HfRh2Ga (I4/mmm) by DFT-PBEsol -> average volume per atom 15.1 Å^3/atom